We ran ωB97M-V/SMD//B3LYP-D4 on Si–Ge oxidation by HO2⁻(aq) in SiGe modeled as the SiHF2-GeH3 cluster (3 further explicit waters, etchant at 1 mol/L, multistep oxidation) (remark: this method missed its lab check; no saddle was found, so a constrained structure stands in for it; in ωB97M-V/SMD it lies below a neighboring minimum, so is no barrier from that side) and found that its Gibbs free energy change at 25 °C from the separated reactants to transition state 1 (Si-O bond-forming step) is 18.3 kJ mol⁻¹. We ran DLPNO-CCSD(T)/CBS//B3LYP-D4 plus ωB97M-V/SMD solvation on the aqueous cleavage of the Ge-H bond of GeH2(GeH3)-H (a cluster model of germanium) by OH⁻ (3 further explicit waters, etchant at 1 mol/L, direct path with no adduct) (remark: this method missed its lab check; no saddle was found, so a constrained structure stands in for it) and found that its Gibbs energy of the first transition state relative to the separated reactants (Ge-O forms, Ge-H breaks and H transfer, 25 °C) is 138.6 kJ/mol. We ran LC-ωPBE-D3(BJ)/SMD//B3LYP-D4 on SiH(OH)-Si bond cleavage on model Si(100) (edge of a Si10 cage, H caps, etching species: HF, solvent: water) (3 further explicit waters, etchant at 1 mol/L, associative path) (remark: this method missed its lab check; in ωB97M-V/SMD it lies below a neighboring minimum, so is no barrier from that side) and found that its Gibbs free energy of the first transition state (Si-F bond formation and 2 H transfers) relative to the separated reactants at 25 °C is 57.7 kJ mol⁻¹. When the aqueous oxidation of the Si-P bond of SiH2(OH)-PH2 (a cluster model of phosphorus-doped silicon) by H2O2 (3 further explicit waters, etchant at 1 mol/L, multistep oxidation) is calculated with PBE0-D3(BJ)/SMD//B3LYP-D4 (remark: this method missed its lab check; in ωB97M-V/SMD it lies below a neighboring minimum, so is no barrier from that side), the Gibbs free energy of the first transition state (Si-O bond formation and H transfer) relative to the separated reactants at 25 °C is 67.5 kJ mol⁻¹. We ran PBE0-D3(BJ)/SMD//B3LYP-D4 on Ge–Si bond oxidation in GeHF2-SiH3 (SiGe cluster model) by aqueous H2O2 (3 further explicit waters, etchant at 1 mol/L, multistep oxidation) (remark: this method missed its lab check; in ωB97M-V/SMD it lies below a neighboring minimum, so is no barrier from that side) and found that its Gibbs free energy of the first transition state (Si-O bond formation and H transfer) relative to the separated reactants at 25 °C is 40.7 kJ mol⁻¹ and its relative Gibbs energy of TS2 (Ge-Si cleavage and H transfer, 25 °C, separated reactants = 0) is 42.8 kJ mol⁻¹. We ran ωB97M-V/SMD//B3LYP-D4 on F⁻-induced Ge-Ge bond breaking in GeHF2-GeH3 (a germanium cluster model) in water (3 further explicit waters, etchant at 1 mol/L, associative path) (remark: this method missed its lab check; no saddle was found, so a constrained structure stands in for it; in ωB97M-V/SMD it lies below a neighboring minimum, so is no barrier from that side) and found that its Gibbs free energy change at 25 °C from the separated reactants to transition state 1 (Ge-F bond-forming step) is 33.1 kJ mol⁻¹. When the aqueous cleavage of the W-O bond of WO2(OH)-OWO2OH (a cluster model of WO3) by two HF (3 further explicit waters, etchant at 1 mol/L, its parts already together, a path on which the metal first binds the new group) is calculated with r2SCAN-D4/SMD//B3LYP-D4 (remark: this method missed its lab check; in ωB97M-V/SMD it lies below a neighboring minimum, so is no barrier from that side; includes the metal's uptake of water; the metal may hold too few waters; forms with a further bridge, which can be much lower, were left out), the Gibbs free energy change at 25 °C from the separated reactants to transition state 1 (W-F bond-forming step) is 0.5 kJ mol⁻¹. We ran ωB97M-V/C-PCM//B3LYP-D4 on the aqueous oxidation of the Si-Ge bond of SiH-Ge at a corner of a ten-atom cage cut from silicon and capped with H, as on a (111) face, with Si elsewhere (a cluster model of SiGe) by H2O2 (3 further explicit waters, etchant at 1 mol/L, multistep oxidation) (remark: this method missed its lab check; in ωB97M-V/SMD it lies below a neighboring minimum, so is no barrier from that side) and found that its Gibbs free energy of the first transition state (Si-O bond formation and 2 H transfers) relative to the separated reactants at 25 °C is 106.8 kJ mol⁻¹. When the aqueous cleavage of the Si-Br bond of SiH2(SiH3)-Br (a cluster model of silicon after a halogen's etch) by HF (3 further explicit waters, etchant at 1 mol/L, associative path) is calculated with r2SCAN-D4/SMD//B3LYP-D4 (remark: this method missed its lab check; in ωB97M-V/SMD it lies below a neighboring minimum, so is no barrier from that side), the Gibbs free energy of the first transition state (Si-F bond formation and 2 H transfers) relative to the separated reactants at 25 °C is 23.1 kJ mol⁻¹. When the aqueous cleavage of the Si-O bond of SiH2(OSiH3)-OSiH3 (a cluster model of hydrogen silsesquioxane) by F⁻ (3 further explicit waters, etchant at 1 mol/L, associative path) is calculated with LC-ωPBE-D3(BJ)/SMD//B3LYP-D4 (remark: this method missed its lab check; no saddle was found, so a constrained structure stands in for it), the Gibbs free energy change at 25 °C from the separated reactants to transition state 1 (Si-F bond-forming step) is 119.3 kJ mol⁻¹ and the ΔG_TS2 relative to the free reactants (Si-O breaking, T = 25 °C) is 75.4 kJ mol⁻¹. We ran ωB97M-V/SMD//B3LYP-D4 on the aqueous cleavage of the Si-Si bond of SiH-Si under the dimer of a nine-atom cage cut from Si(100) and capped with H (a cluster model of silicon) by HF (3 further explicit waters, etchant at 1 mol/L, direct path with no adduct) (remark: this method missed its lab check; no saddle was found, so a constrained structure stands in for it) and found that its Gibbs energy of the first transition state relative to the separated reactants (Si-F forms, Si-Si breaks and 2 H transfers, 25 °C) is 114.5 kJ/mol. When acid hydrolysis of the Si–N bond in SiH3-NHSiH3 (a cluster model of H-rich nitride or polysilazane) by H3O⁺ in aqueous solution (3 further explicit waters, etchant at 1 mol/L, associative path) is calculated with DLPNO-CCSD(T)/CBS//B3LYP-D4 plus ωB97M-V/SMD solvation (remark: this method missed its lab check; no saddle was found, so a constrained structure stands in for it), the Gibbs free energy change at 25 °C from the separated reactants to transition state 1 (Si-O bond-forming step) is 36.1 kJ mol⁻¹ and the relative Gibbs energy of TS2 (Si-N cleavage and H transfer, 25 °C, separated reactants = 0) is 33.7 kJ mol⁻¹. We ran LC-ωPBE-D3(BJ)/SMD//B3LYP-D4 on the aqueous oxidation of the Si-Si bond of SiH(OSiH3)2-SiH3 (a cluster model of silicon's native oxide) by H2O2 (3 further explicit waters, etchant at 1 mol/L, multistep oxidation) (remark: this method missed its lab check; in ωB97M-V/SMD it lies below a neighboring minimum, so is no barrier from that side) and found that its Gibbs free energy of the first transition state (Si-O bond formation and H transfer) relative to the separated reactants at 25 °C is 65.8 kJ mol⁻¹. We ran r2SCAN-D4/SMD//B3LYP-D4 on hydrolytic Si–N scission mediated by aqueous H2SO4 in a Si(NH2)2F-NHSiH3 cluster representing silicon nitride (3 further explicit waters, etchant at 1 mol/L, its parts already together, associative path) (remark: this method missed its lab check; in ωB97M-V/SMD it lies below a neighboring minimum, so is no barrier from that side) and found that its Gibbs free energy change at 25 °C from the separated reactants to transition state 1 (Si-O bond-forming step) is -3.0 kJ mol⁻¹, its ΔG_TS4 relative to the sum of the isolated reactants (H transfer, T = 25 °C) is -75.5 kJ mol⁻¹ and its Gibbs energy of the eighth transition state relative to the separated reactants (H transfer, 25 °C) is -107.6 kJ/mol. When aqueous-phase HF attack on a Ge(GeH3)(OH)2–H cluster representing germanium with cleavage of the Ge–H bond (3 further explicit waters, etchant at 1 mol/L, associative path) is calculated with ωB97M-V/C-PCM//B3LYP-D4 (remark: this method missed its lab check; in ωB97M-V/SMD it lies below a neighboring minimum, so is no barrier from that side), the Gibbs free energy of the first transition state (Ge-F bond formation and 2 H transfers) relative to the separated reactants at 25 °C is 57.8 kJ mol⁻¹. We ran PBE0-D3(BJ)/SMD//B3LYP-D4 on the aqueous cleavage of the Si-O bond of Si(OSi(OH)3)F2-OSi(OH)3 (a cluster model of SiO2) by H3PO4 (3 further explicit waters, etchant at 1 mol/L, associative path) (remark: this method missed its lab check; in ωB97M-V/SMD it lies below a neighboring minimum, so is no barrier from that side) and found that its Gibbs free energy change at 25 °C from the separated reactants to transition state 1 (Si-O bond-forming step) is 17.9 kJ mol⁻¹. We ran PBE0-D3(BJ)/SMD//B3LYP-D4 on the Si-H cleavage reaction between the NH2O⁻ anion and the native oxide layer on Si in aqueous media (cluster model: Si(OSiH3)3-H) (3 further explicit waters, etchant at 1 mol/L, associative path) (remark: this method missed its lab check; in ωB97M-V/SMD it lies below a neighboring minimum, so is no barrier from that side) and found that its Gibbs free energy change at 25 °C from the separated reactants to transition state 1 (Si-O bond-forming step) is 34.3 kJ mol⁻¹. We ran ωB97M-V/C-PCM//B3LYP-D4 on the aqueous cleavage of the Si-N bond of SiF3-N(SiH3)2 (a cluster model of silicon nitride) by water (helped by ethylenediamine) (3 further explicit waters, etchant at 1 mol/L, associative path) (remark: this method missed its lab check; no saddle was found, so a constrained structure stands in for it) and found that its Gibbs free energy change at 25 °C from the separated reactants to transition state 1 (Si-O bond-forming step) is 29.6 kJ mol⁻¹. When the aqueous cleavage of the Ge-Si bond of Ge(OSiH3)2(SiH3)-SiH3 (a cluster model of SiGe under its native oxide) by F⁻ (3 further explicit waters, etchant at 1 mol/L, associative path) is calculated with ωB97M-V/SMD//B3LYP-D4 (remark: this method missed its lab check; no saddle was found, so a constrained structure stands in for it), the Gibbs free energy change at 25 °C from the separated reactants to transition state 1 (Ge-F bond-forming step) is 43.7 kJ mol⁻¹. When the aqueous cleavage of the B-O bond of [BF2(OH)-OH]⁻ by HF (3 further explicit waters, etchant at 1 mol/L, dissociative path) is calculated with r2SCAN-D4/SMD//B3LYP-D4 (remark: this method missed its lab check; no saddle was found, so a constrained structure stands in for it), the Gibbs energy of the first transition state relative to the separated reactants (B-O breaks, 25 °C) is 46.7 kJ/mol and the G(TS2) − ΣG(isolated reactants) for the B–F bond-forming step at 25 °C is 54.0 kJ mol⁻¹. We ran ωB97M-V/C-PCM//B3LYP-D4 on Si–Si bond oxidation in SiF3-Si(SiH3)3 (Si cluster model) by aqueous HO2⁻ (3 further explicit waters, etchant at 1 mol/L, multistep oxidation) (remark: this method missed its lab check; no saddle was found, so a constrained structure stands in for it) and found that its Gibbs free energy change at 25 °C from the separated reactants to transition state 1 (Si-O bond-forming step) is 21.4 kJ mol⁻¹. We ran PBE0-D3(BJ)/SMD//B3LYP-D4 on aqueous-phase Si–F bond cleavage by H2O in a Si(SiH3)3–F cluster representing silicon after halogen etching (6 further explicit waters, in pure water, associative path) (remark: this method missed its lab check; no saddle was found, so a constrained structure stands in for it) and found that its Gibbs free energy change at 25 °C from the separated reactants to transition state 1 (Si-O bond-forming step) is 32.7 kJ mol⁻¹. We ran ωB97M-V/SMD//B3LYP-D4 on the aqueous cleavage of the B-O bond of BF2-OSi(OH)3 (a cluster model of borosilicate glass) by OH⁻ (3 further explicit waters, etchant at 1 mol/L, associative path) (remark: this method missed its lab check; no saddle was found, so a constrained structure stands in for it) and found that its Gibbs free energy of the first transition state (B-O bond formation and 2 H transfers) relative to the separated reactants at 25 °C is -22.1 kJ mol⁻¹ and its ΔG_TS2 relative to the free reactants (B-O breaking, T = 25 °C) is -19.3 kJ mol⁻¹. When aqueous-phase Si-N cleavage by HF + H3PO4 in Si(NH2)3-NHSiH3 (SiN cluster model) (3 further explicit waters, etchant at 1 mol/L, its parts already together, associative path) is calculated with PBE0-D3(BJ)/SMD//B3LYP-D4 (remark: this method missed its lab check; the vibrations don't confirm a saddle), the Gibbs free energy change at 25 °C from the separated reactants to transition state 1 (Si-F bond-forming step) is 3.6 kJ mol⁻¹. We ran ωB97M-V/SMD//B3LYP-D4 on aqueous-phase HF attack on a GeH(GeH3)F–H cluster representing germanium with cleavage of the Ge–H bond (3 further explicit waters, etchant at 1 mol/L, associative path) (remark: this method missed its lab check; in ωB97M-V/SMD it lies below a neighboring minimum, so is no barrier from that side) and found that its Gibbs free energy of the first transition state (Ge-F bond formation and 2 H transfers) relative to the separated reactants at 25 °C is 43.2 kJ mol⁻¹. When the aqueous cleavage of the Si-Si bond of SiH2(OH)-SiH2BH3⁻ (a cluster model of boron-doped silicon) by HF (3 further explicit waters, etchant at 1 mol/L, associative path) is calculated with r2SCAN-D4/SMD//B3LYP-D4 (remark: this method missed its lab check; in ωB97M-V/SMD it lies below a neighboring minimum, so is no barrier from that side), the Gibbs free energy of the first transition state (Si-F bond formation and 2 H transfers) relative to the separated reactants at 25 °C is 60.6 kJ mol⁻¹. We ran ωB97M-V/C-PCM//B3LYP-D4 on the splitting of the silicon–fluorine bond of Si(SiH3)3–F (a cluster mimicking silicon etched with a halogen) by OH⁻ in water (3 further explicit waters, etchant at 1 mol/L, associative path) (remark: this method missed its lab check; in ωB97M-V/SMD it lies below a neighboring minimum, so is no barrier from that side) and found that its Gibbs free energy of the first transition state (Si-O bond formation and H transfer) relative to the separated reactants at 25 °C is 14.6 kJ mol⁻¹. When Ga–P oxidation by HO2⁻(aq) in GaP modeled as the Ga(OH)2(H2O)-PH2 cluster (3 further explicit waters, etchant at 1 mol/L, multistep oxidation) is calculated with ωB97M-V/C-PCM//B3LYP-D4 (remark: this method missed its lab check; probably too high, as this functional overestimates saddles with a long O-O bond; includes the metal's uptake of water; the metal may hold too few waters), the Gibbs energy of the first transition state relative to the separated reactants (P-O forms and O-O breaks, 25 °C) is 45.4 kJ/mol. When Si–O bond cleavage in SiF3-OSiH3 (a cluster model of SiO2) by HF2⁻ in aqueous solution (3 further explicit waters, etchant at 1 mol/L, associative path) is calculated with ωB97M-V/C-PCM//B3LYP-D4 (remark: this method missed its lab check; in ωB97M-V/SMD it lies below a neighboring minimum, so is no barrier from that side), the Gibbs free energy of the first transition state (Si-F bond formation and H transfer) relative to the separated reactants at 25 °C is 25.2 kJ mol⁻¹ and the ΔG‡ for H transfer via TS3 measured from the separated reactants at 25 °C is -33.9 kJ mol⁻¹. When the aqueous cleavage of the Ge-O bond of Ge(OH)3-OGe(OH)3 (a cluster model of GeO2) by HCl (3 further explicit waters, etchant at 1 mol/L, its parts already together, associative path) is calculated with PBE0-D3(BJ)/SMD//B3LYP-D4 (remark: this method missed its lab check; in ωB97M-V/SMD it lies below a neighboring minimum, so is no barrier from that side), the Gibbs free energy change at 25 °C from the separated reactants to transition state 1 (Ge-Cl bond-forming step) is 18.8 kJ mol⁻¹ and the Gibbs energy ΔG of transition state 2 (transfer of hydrogen) relative to the infinitely separated reactants at 25 °C is 12.4 kJ mol⁻¹. When the rupture of the Si–N linkage of Si(NH2)2F–NHSiH3 (a molecular model of silicon nitride) by H3PO4 and H3O⁺ acting together in water (3 further explicit waters, etchant at 1 mol/L, its parts already together, associative path) is calculated with LC-ωPBE-D3(BJ)/SMD//B3LYP-D4 (remark: this method missed its lab check; in ωB97M-V/SMD it lies below a neighboring minimum, so is no barrier from that side), the Gibbs free energy change at 25 °C from the separated reactants to transition state 1 (Si-O bond-forming step) is -17.3 kJ mol⁻¹ and the Gibbs free energy of TS5 (H transfer) relative to the separated reactants at 25 °C is -139.5 kJ mol⁻¹. We ran ωB97M-V/C-PCM//B3LYP-D4 on Si–Si bond oxidation in Si(SiH3)F2-SiH3 (Si cluster model) by aqueous ClO⁻ (3 further explicit waters, etchant at 1 mol/L, multistep oxidation) (remark: this method missed its lab check; no saddle was found, so a constrained structure stands in for it) and found that its Gibbs free energy change at 25 °C from the separated reactants to transition state 1 (Si-O bond-forming step) is 32.2 kJ mol⁻¹.